First-principles data

LAK on r²SCAN geometries predicts that a Ga atom (bonded to 4 O at 1.83 to 1.90 Å) in amorphous In-Ga-Zn-O (In:Ga:Zn = 1:2:1) (no defects, quench #8) (remark: such values missed their lab check; a learned potential made the glass; the sign means little, as η is near 1) has a C_Q(⁷¹Ga) of -18.3 MHz.
HSE06 on r²SCAN geometries predicts that a Ga atom (bonded to 4 O; 3.96 Å from the defect) at an O vacancy with one H 2.4 Å away (charge -1; as H on metal; the missing O was bonded to 2 In, 1 Ga and 1 Zn; the metals nearest to the vacant site are In at 1.7 Å, Ga at 1.9 Å, Zn at 2.3 Å, In at 2.6 Å and Zn at 3.4 Å) in amorphous In-Ga-Zn-O (In:Ga:Zn = 1:3:6) (remark: such values missed their lab check; a learned potential made the glass; it may ionize in a larger cell; metals trap two of the electrons, and in HSE06 such forms are almost never as stable as charge +1) has a C_Q(⁷¹Ga) of -26.7 MHz.
DFT (r2SCAN) gives a Ga atom (bonded to 4 O; 2.40 Å from the defect) at interstitial H (charge +1; as a hydroxyl; nearest metals Ga at 2.4 Å, Ga at 2.4 Å, Ga at 2.6 Å, Ga at 2.9 Å and Ga at 2.9 Å) in amorphous Ga-Zn oxide (Ga:Zn = 2:1) (remark: such values missed their lab check; a learned potential made the glass; includes a lasting rearrangement of the glass) a C_Q(⁷¹Ga) of -24.7 MHz and a quadrupolar asymmetry of 0.42.
LAK on r²SCAN geometries predicts that a Ga atom (bonded to 6 O; to 5 O without the defect; 2.35 Å from the defect) at interstitial H (charge -1; as a hydroxyl; nearest metals Ga at 2.3 Å, Ga at 2.5 Å, In at 2.5 Å, Ga at 2.9 Å and In at 3.0 Å) in amorphous ternary oxide containing indium and gallium in a mole ratio of 1 to 2 (remark: such values missed their lab check; a learned potential made the glass; metals trap two of the electrons, and in HSE06 such forms are almost never as stable as charge +1; includes a lasting rearrangement of the glass; the sign means little, as η is near 1) has a C_Q(⁷¹Ga) of 12.2 MHz.
DFT (r2SCAN) gives a Ga atom (neighbours O at 1.81, 1.82, 1.89 and 1.93 Å; nearest metal Ga at 2.79 Å; 2.06 Å from the defect) at an O vacancy (charge +2; the missing O was bonded to 3 Ga; nearest metals Ga at 1.7 Å, Ga at 2.1 Å, Ga at 2.2 Å, Ga at 2.5 Å and Ga at 3.3 Å) in amorphous ternary oxide containing indium and gallium in a mole ratio of 1 to 5 (remark: such values missed their lab check; a learned potential made the glass) a C_Q(⁷¹Ga) of 24.6 MHz and a quadrupolar asymmetry of 0.83.
DFT (r2SCAN) predicts that a Ga atom (bonded to 4 O; 2.92 Å from the defect) at interstitial H (charge -1; as H on metal; nearest metals Ga at 1.6 Å, Ga at 2.3 Å, Ga at 2.8 Å, Ga at 2.9 Å and Zn at 3.0 Å) in amorphous ternary oxide containing gallium and zinc in a mole ratio of 5 to 1 (remark: such values missed their lab check; a learned potential made the glass; usually not the lowest form at this charge) has a C_Q(⁷¹Ga) of -11.6 MHz and a quadrupolar asymmetry of 0.71.
r²SCAN with semicore states gives a Ga atom (bonded to 4 O at 1.80 to 1.89 Å) (the lower in coupling of 2 such) in amorphous ternary oxide containing indium and gallium in a mole ratio of 2 to 1 (no defects, quench #6) (remark: such values missed their lab check; a learned potential made the glass) a C_Q(⁷¹Ga) of 18.1 MHz.
DFT (r2SCAN) predicts that a Ga atom (bonded to 5 O; 3.53 Å from the defect) at interstitial H (charge -1; as H on metal; nearest metals Ga at 1.7 Å, Ga at 1.9 Å, Ga at 2.8 Å, Ga at 3.2 Å and Ga at 3.3 Å) in amorphous Ga2O3 (remark: such values missed their lab check; a learned potential made the glass; usually not the lowest form at this charge) has a C_Q(⁷¹Ga) of -25.7 MHz and a quadrupolar asymmetry of 0.64.
LAK on r²SCAN geometries gives a Ga atom (bonded to 4 O at 1.86 to 1.90 Å) in amorphous In-Ga-Zn-O (In:Ga:Zn = 5:1:3) (no defects, quench #6) (remark: such values missed their lab check; a learned potential made the glass) a C_Q(⁷¹Ga) of 18.8 MHz.
LAK on r²SCAN geometries predicts that a Ga atom (bonded to 4 O; 2.88 Å from the defect) at an O vacancy with one H 2.8 Å away (charge -1; as H on metal; the missing O was bonded to 2 In, 1 Ga and 1 Zn; the metals nearest to the vacant site are In at 1.5 Å, In at 2.1 Å, Zn at 2.2 Å, Ga at 2.2 Å and Ga at 3.4 Å) in amorphous In-Ga-Zn-O (In:Ga:Zn = 3:1:2) (remark: such values missed their lab check; a learned potential made the glass; metals trap two of the electrons, and in HSE06 such forms are almost never as stable as charge +1) has a C_Q(⁷¹Ga) of 33.7 MHz.
LAK on r²SCAN geometries predicts that a Ga atom (bonded to 4 O at 1.81 to 1.90 Å) in amorphous Ga-Zn oxide (Ga:Zn = 1:2) (defect-free, quenched sample 4) (remark: such values missed their lab check; a learned potential made the glass) has a C_Q(⁷¹Ga) of 19.2 MHz.
DFT (r2SCAN) predicts that a Ga atom (bonded to 4 O; 3.85 Å from the defect) at interstitial H (charge -1; as H on metal; nearest metals Zn at 1.6 Å, Zn at 1.8 Å, Ga at 3.1 Å, Ga at 3.1 Å and Zn at 3.3 Å) in amorphous ternary oxide containing gallium and zinc in a mole ratio of 1 to 1 (remark: such values missed their lab check; a learned potential made the glass; usually not the lowest form at this charge; the sign means little, as η is near 1) has a C_Q(⁷¹Ga) of -7.3 MHz and a quadrupolar asymmetry of 0.92.
LAK on r²SCAN geometries predicts that a Ga atom (bonded to 4 O; 3.93 Å from the defect) at an O vacancy with one H 6.0 Å away (charge -1; as H on metal; the missing O was bonded to 1 In and 2 Ga; the metals nearest to the vacant site are In at 2.0 Å, Zn at 2.3 Å, Ga at 2.5 Å, Ga at 3.0 Å and In at 3.1 Å) in amorphous In-Ga-Zn oxide (In:Ga:Zn = 2:3:1) (remark: such values missed their lab check; a learned potential made the glass; it may ionize in a larger cell; metals trap two of the electrons, and in HSE06 such forms are almost never as stable as charge +1) has a C_Q(⁷¹Ga) of 12.5 MHz.
HSE06 on r²SCAN geometries gives a Ga atom (bonded to 4 O; 3.27 Å from the defect) at an O vacancy (charge 0; the missing O was bonded to 3 Ga; nearest metals Ga at 1.6 Å, Ga at 2.5 Å, Zn at 2.6 Å, Ga at 2.6 Å and Ga at 3.3 Å) in amorphous In-Ga-Zn oxide (In:Ga:Zn = 1:3:2) (remark: such values missed their lab check; a learned potential made the glass) a C_Q(⁷¹Ga) of -23.7 MHz.
LAK on r²SCAN geometries predicts that a Ga atom (neighbours O at 1.80, 1.82, 1.85 and 1.93 Å; nearest metal In at 3.00 Å; 3.06 Å from the defect) at interstitial H (charge +1; as a hydroxyl; nearest metals In at 2.5 Å, Ga at 2.5 Å, Ga at 2.7 Å, Ga at 3.1 Å and Ga at 3.1 Å) in amorphous ternary oxide containing indium and gallium in a mole ratio of 1 to 1 (remark: such values missed their lab check; a learned potential made the glass; includes a lasting rearrangement of the glass) has a C_Q(⁷¹Ga) of 20.3 MHz and a quadrupolar asymmetry of 0.17.
r²SCAN with semicore states gives a Ga atom (bonded to 4 O at 1.81 to 1.86 Å) (the 3rd highest in coupling of 3 such) in amorphous In-Ga oxide (In:Ga = 3:1) (defect-free, quenched sample 7) (remark: such values missed their lab check; a learned potential made the glass) a C_Q(⁷¹Ga) of -12.9 MHz.
LAK on r²SCAN geometries predicts that a Ga atom (bonded to 4 O; 3.90 Å from the defect) at an O vacancy (charge +2; the missing O was bonded to 3 In and 2 Zn; nearest metals In at 2.3 Å, Zn at 2.5 Å, In at 2.5 Å, Zn at 2.5 Å and In at 2.6 Å) in amorphous In-Ga-Zn-O (In:Ga:Zn = 4:1:1) (remark: such values missed their lab check; a learned potential made the glass; includes a lasting rearrangement of the glass) has a C_Q(⁷¹Ga) of 21.0 MHz.
HSE06 on r²SCAN geometries predicts that a Ga atom (neighbours O at 1.88, 1.88, 1.92 and 2.05 Å; H at 1.68 Å; nearest metal Zn at 3.12 Å; 1.68 Å from the defect) at an O vacancy with one H 2.3 Å away (charge -1; as H on metal; the missing O was bonded to 2 In and 2 Zn; the metals nearest to the vacant site are Zn at 1.6 Å, In at 1.8 Å, Zn at 1.9 Å, In at 2.3 Å and Ga at 3.4 Å) in amorphous InGaZnO4 (cooled at 270 K/ps) (remark: such values missed their lab check; a learned potential made the glass; it may ionize in a larger cell; metals trap two of the electrons, and in HSE06 such forms are almost never as stable as charge +1) has a C_Q(⁷¹Ga) of 19.7 MHz and a quadrupolar asymmetry of 0.36.
LAK on r²SCAN geometries gives a Ga atom (neighbours O at 1.84, 1.86 and 1.95 Å; H at 1.56 Å; nearest metal Zn at 2.81 Å; 1.56 Å from the defect) at an O vacancy holding two H (charge 0; as two H on metals; the missing O was bonded to 1 In, 1 Ga and 1 Zn; nearest metals Ga at 1.7 Å, Zn at 2.1 Å, In at 2.3 Å, Ga at 3.3 Å and Ga at 3.7 Å) in amorphous In-Ga-Zn-O (In:Ga:Zn = 1:4:1) (remark: such values missed their lab check; a learned potential made the glass; the sign means little, as η is near 1) a C_Q(⁷¹Ga) of -21.5 MHz and a quadrupolar asymmetry of 0.91.
LAK on r²SCAN geometries predicts that a Ga atom (bonded to 4 O; 2.74 Å from the defect) at interstitial H (charge -1; as H on metal; nearest metals In at 1.8 Å, Zn at 1.9 Å, Ga at 2.7 Å, Zn at 2.8 Å and In at 3.6 Å) in amorphous In-Ga-Zn oxide (In:Ga:Zn = 2:1:2) (remark: such values missed their lab check; a learned potential made the glass; usually not the lowest form at this charge; includes a lasting rearrangement of the glass) has a C_Q(⁷¹Ga) of 22.9 MHz.
LAK on r²SCAN geometries gives a Ga atom (bonded to 5 O; to 4 O without the defect; 2.61 Å from the defect) at interstitial H (charge +1; as a hydroxyl; nearest metals Ga at 2.5 Å, In at 2.6 Å, Ga at 2.6 Å, In at 2.7 Å and In at 2.8 Å) in amorphous In-Ga-Zn-O (In:Ga:Zn = 3:2:1) (remark: such values missed their lab check; a learned potential made the glass; the sign means little, as η is near 1) a C_Q(⁷¹Ga) of 7.1 MHz.